1. amorphous InGaZnO4 of low density (4.75 g/cm³), Zn atom (bonded to 3 O; 3.97 Å from the defect) at an O vacancy with one H 4.1 Å away (charge +1; as H on metal; the missing O was bonded to 2 Ga and 1 Zn; the metals nearest to the vacant site are Zn at 2.0 Å, Ga at 2.5 Å, Ga at 3.3 Å, In at 3.6 Å and In at 3.7 Å): LAK on r2SCAN geometries (remark: such values missed their lab check; a learned potential made the glass; includes a lasting rearrangement of the glass) quadrupole coupling C_Q of ⁶⁷Zn 50.3 MHz
2. Al(C2H5) adsorbed on Al/Cu-terminated η2-CuAl(001) (axes b < c < a): rev-vdW-DF2 shortest bond from adsorbate Al to surface Al 2.65 Å, shortest bond from adsorbate Al to surface Cu 2.74 Å, Al-C bond length within the adsorbate 2.00 Å, C-H bond length within the adsorbate 1.10 Å, C-C bond length within the adsorbate 1.53 Å
3. amorphous In-Ga-Zn-O (In:Ga:Zn = 1:3:6), Ga atom (bonded to 4 O at 1.82 to 1.88 Å), pristine, quenched model 8: LAK on r2SCAN geometries (remark: such values missed their lab check; a learned potential made the glass) quadrupole coupling C_Q of ⁷¹Ga 6.3 MHz
4. amorphous In-Ga-Zn-O (In:Ga:Zn = 2:1:1), O atom (bonded to 2 In and 2 Zn; 2.09 Å from the defect) at interstitial H (charge -1; as a hydroxyl; nearest metals Ga at 2.2 Å, Zn at 2.3 Å, In at 2.4 Å, In at 3.0 Å and In at 3.0 Å): r²SCAN (remark: such values missed their lab check; a learned potential made the glass; it may ionize in a larger cell; metals trap two of the electrons, and in HSE06 such forms are almost never as stable as charge +1; the sign means little, as η is near 1) quadrupole coupling C_Q of ¹⁷O 2.40 MHz, field-gradient asymmetry η 0.90
5. amorphous In-Zn oxide (In:Zn = 1:3), Zn atom (neighbours O at 1.95, 1.98 and 2.02 Å; H at 1.76 Å; nearest metal Zn at 2.90 Å; 1.76 Å from the defect) at an O vacancy holding two H (charge +2; as one H on metal and a hydroxyl; the missing O was bonded to 4 Zn; nearest metals Zn at 1.9 Å, Zn at 1.9 Å, Zn at 2.1 Å, Zn at 3.2 Å and Zn at 3.4 Å): HSE06 ΔSCF on r2SCAN geometries (remark: not checked against measurements; a learned potential made the glass; without the cell's charged background, about 0.2 eV higher per unit of positive charge) core-level Zn 2p binding-energy shift (relative to its element's mean in the defect-free film) 0.75 eV
6. loss of one H atom from adsorbed HCOOH to the Mo(321) surface, leaving COOH* and H*, at a (CH3)3CN precoverage of 3.0 per nm², A = 1.67 nm²: harmonic transition-state theory on r2SCAN+rVV10//rev-vdW-DF2 (remark: the same calculation in rev-vdW-DF2 missed its lab check on clean surfaces' barriers; the layer rearranges into a lower form than its reference; the layer has a lower arrangement that the search missed; counts from the reactant's rearranged layer; the search may have missed a lower arrangement of the layer) log10 of the forward rate constant in s⁻¹ (200 °C) 13.0, log10 of the forward rate constant in s⁻¹ (300 °C) 13.1, log10 of the forward rate constant in s⁻¹ (400 °C) 13.1, log10 of the backward rate constant in s⁻¹ (300 °C, per site at unit coverages) 4.8
7. amorphous In-Ga-Zn-O (In:Ga:Zn = 1:1:4), Ga atom (bonded to 4 O; 3.60 Å from the defect) at an O vacancy holding one H (charge +1; as H on metal; the missing O was bonded to 2 In and 2 Zn; nearest metals In at 1.9 Å, Zn at 2.0 Å, Zn at 2.2 Å, In at 3.0 Å and Ga at 3.0 Å): HSE06 on r2SCAN geometries (remark: such values missed their lab check; a learned potential made the glass) quadrupole coupling C_Q of ⁷¹Ga -28.1 MHz
8. (101)-oriented TiO2/SnO2 superlattice in the rutile structure, 3 cation layers alternating with 1, unstressed Pc phase, parent rutile axes: PBEsol on r2SCAN+rVV10 geometries (remark: not checked against measurements; the rutile cell can't hold a distortion that may lower it) mean Born effective charge of Ti along a 5.77 e, mean Born effective charge of Ti along b 5.86 e, mean Born effective charge of Ti along c 6.71 e, mean Born effective charge of Sn along a 4.53 e, mean Born effective charge of Sn along b 4.42 e, mean Born effective charge of Sn along c 5.89 e
9. bare NiAl(110), ordered monolayer of the thiol C11H22S (R-SH → RS* + ½ H2, R = undec-10-enyl): r2SCAN+rVV10 on rev-vdW-DF2 geometries (remark: this kind of calculation missed its lab check) packing density with the lowest energy per molecule (out of 3.46 and 4.33) 3.46 molecules/nm²
10. unsupported (01-11) film of hexagonal (P-3m1) La2O3, 6 cation layers thick, p(2×1), on each face 3 O each exchanged for 2 F per 55 Å² cell, hkl on a = 3.9, b = 3.9, c = 6.1 Å: one-shot HSE06 on r2SCAN+rVV10 orbitals and geometries (remark: not checked against measurements; the k-mesh can miss a band edge) ionisation energy (mean of both faces) 7.26 eV, electron affinity (mean of both faces) 1.75 eV, theoretical band gap (counting any surface states) 5.52 eV
11. NbAl3 in I4/mmm, D0₂₂ structure, equibiaxial tension in (110), normal direction relaxed: r²SCAN (remark: past the first instability in r2SCAN) distance between the Al-Al neighbours that the load stretches most (at 14% biaxial strain) 3.089 Å, distance between the Al-Al neighbours that the load stretches most (at 16% biaxial strain) 3.143 Å, distance between the Al-Al neighbours that the load stretches most (at 18% biaxial strain) 3.197 Å, distance between the Al-Al neighbours that the load stretches most (at 20% biaxial strain) 3.252 Å, distance between the Al-Al neighbours that the load stretches most (at 22% biaxial strain) 3.306 Å, distance between the Al-Al neighbours that the load stretches most (at 24% biaxial strain) 3.360 Å
12. clean (010) surface of β-Ga2O3, surface Ga atom (bonded to 3 O, and to O of the adsorbate; 0.2 Å below the adsorbate-free surface's top heavy atom) beside intact adsorbed MeOH, at a coverage of 0.73/nm²: r2SCAN on r2SCAN+rVV10 geometries (remark: the surface is metastable, as it has a lower form) Bader charge of Ga (ground state) 1.88 e, Bader charge of Ga (with the core hole, counting its charge) 2.28 e
13. gas-phase reaction CoCp(CO)2 + SiH(OSiH3)3 → CoH(CO)2 + Si(OSiH3)3(cyclo[CHCHCHCHCH]), second reactant: a molecular model of a hydride; surface modeled: silica: ωB97X-D3(BJ) (remark: spin-contaminated) activation entropy at 298 K and 1 bar (from separated reactants, singlet path) -203.9 J/(mol K), zero-point contribution to the activation enthalpy (from separated reactants, singlet path) -4.8 kJ/mol
14. amorphous In-Ga-Zn oxide (In:Ga:Zn = 1:1:2), In atom (bonded to 5 O; 3.07 Å from the defect) at interstitial H (charge -1; as a hydroxyl; nearest metals Ga at 2.3 Å, Zn at 2.4 Å, In at 3.0 Å, Ga at 3.1 Å and In at 3.1 Å): LAK on r2SCAN geometries (remark: such values missed their lab check, which had only other elements; a learned potential made the glass; it may ionize in a larger cell; metals trap two of the electrons, and in HSE06 such forms are almost never as stable as charge +1) quadrupole coupling C_Q of ¹¹⁵In -220 MHz
15. SiCl4 adsorbate on tetragonal MoSi2(112) (Si termination) precovered with CO at 8.1 nm⁻², A = 1.24 nm²: RPBE//rev-vdW-DF2 (remark: the same calculation in rev-vdW-DF2 missed its lab check on clean surfaces; the surface itself rearranges; the layer rearranges into a lower form than its reference; an adsorbed state may be short-lived; the layer has a lower arrangement that the search missed; may include a further rebuilding of the surface) adsorption energy (negative if bound) 0.31 eV, change in adsorption energy from the clean surface (positive if weaker) 0.08 eV
16. amorphous In-Zn-O with In:Zn = 1:1, 11 O atoms (those within 4 Å of the defect) at interstitial H (charge -1; as H on metal; nearest metals Zn at 1.7 Å, Zn at 1.7 Å, Zn at 2.1 Å, In at 3.4 Å and Zn at 3.5 Å): r²SCAN (remark: not checked against measurements; a learned potential made the glass; usually not the lowest form at this charge; includes a lasting rearrangement of the glass; without the cell's charged background, about 0.2 eV higher per unit of positive charge) mean initial-state O 1s binding-energy shift (relative to the same atoms without the defect) -0.07 eV